Simulation summary

The band of the Si-N stretch of NH bonded to Ru and Si (one mode per cell) at the reacting site after the step N-H* + Ru(EtCp)(dmpd) → N-Ru(EtCp)* + Hdmpd (dmpd = 2,4-dimethylpentadienyl) on NH2/NH-terminated β-Si3N4(0001) (6.0 NH2 nm⁻², 6.0 NH nm⁻²) (1.5 nm² cell) was studied in GGA-PBEsol (remark: not checked against measurements; the product may have lower forms), where its infrared intensity (per cell, field normal to the surface) equals 34 km/mol.
The band of the O-H stretch of OH bonded to Hf and Zr (one mode per cell) at the reacting site after the step Zr-O-H* + HfCl4 → Zr-O-HfCl3* + HCl (earlier: ZrCl4 binds at O-H and loses Cl as HCl, then H2O replaces the grafted group's Cl with OH, releasing HCl (three times)) on SiO2(101) (α-cristobalite, 4.9 single silanols/nm²) (1.6 nm² cell) was studied in GGA-PBEsol (remark: not checked against measurements; the product may have lower forms; rough, from few k-points), where its infrared intensity (per cell, summed over both in-plane directions) equals 120 km/mol.
The band of the Mo-O stretch of O bonded to Mo (one mode per cell) at the reacting site after the step MoF6 → MoF5* + F* on bare monoclinic HfO2(-111) (1.3 nm² cell) was studied in GGA-PBEsol (remark: not checked against measurements; other bonds also changed, which the equation doesn't show; the product may have lower forms), where its infrared intensity (per cell, field normal to the surface) equals 6.7 km/mol.
Within r2SCAN+rVV10, the band of the bend of CH bonded to two C and two Mo (mixed with the bend of CH bonded to two C and Mo; C-C stretch of CH bonded to two C and Mo; the 4th highest in wavenumber of 7 such; 2 modes per cell) at the reacting site before the step C5H5* → C5H4* + H* (earlier: Cp is adsorbed alone) on adsorbate-free Mo(110) (1.1 nm² cell) (remark: not checked against measurements) is found to have an infrared intensity (per cell, field normal to the surface) of 1.1 km/mol.
The band of the bend of CH bonded to two C, Pt and Ru (mixed with the C-C stretch of CH bonded to two C, Pt and Ru; the 5th highest in wavenumber of 8 such; 2 modes per cell) at the reacting site after the step Pt(MeCp)Me3 → C9H15Pt* + H* (Pt(MeCp)Me3 dissociates at a C-H bond of the ring's methyl) on adsorbate-free Ru(0001) (1.0 nm² cell) was studied in r2SCAN+rVV10 (remark: not checked against measurements; the product may have lower forms), where its infrared intensity (per cell, field normal to the surface) equals 3.2 km/mol.
Within GGA-PBEsol, the band of the O-H stretch of OH bonded to Ga and Mo (one mode per cell) at the reacting site after the step O-H* + MoO2Cl2 → O-MoO2Cl* + HCl on amorphous InGaZnO4 surface model (OH coverage = 6.9 nm⁻²) (1.2 nm² cell) (remark: not checked against measurements; one small patch, and a learned potential made the glass; the product may have lower forms; rough, from few k-points) is found to have an infrared intensity (per cell, summed over both in-plane directions) of 45 km/mol.
Within GGA-PBEsol, the band of the Si-H stretch of SiH bonded to three Si (2 modes per cell) beside the reacting site before the step SiH2Cl2(g) → SiH2Cl* + Cl* (at two bonded surface atoms (bare Si and bare Si)) on Si(110) surface with all other sites capped by H (1.3 nm² cell) (remark: not checked against measurements) is found to have an infrared intensity (per cell, field normal to the surface) of 14 km/mol.
Within rev-vdW-DF2, the band of the C-C stretch of CH bonded to two C and Ru (mixed with the bend of CH bonded to two C and Ru; C-C stretch of CH2 bonded to two C; the 3rd highest in wavenumber of 4 such; one mode per cell) at the reacting site after the step Ru(EtCp)2 → C14H17Ru* + H* (Ru(EtCp)2 dissociates at a C-H bond of an ethyl's CH3) on Ir(111) surface with a (2×2) overlayer of O in fcc hollows at 0.25 ML coverage (1.0 nm² cell) (remark: not checked against measurements; the product may have lower forms) is found to have an infrared intensity (per cell, field normal to the surface) of 0.2 km/mol.